Compound	Symmetry	Theory	Remark	Result
Mo1 Re1 Se4	P-6m2	PET-OMat-S (machine-learned potential)	doubtful: it includes the strain energy of another functional's geometry	formation energy per atom -0.37 eV/atom
Nb1 O8 Ta1 Y2	Immm	MACE-MPA-0 (machine-learned potential)	-	average volume per atom 13.7 Å³/atom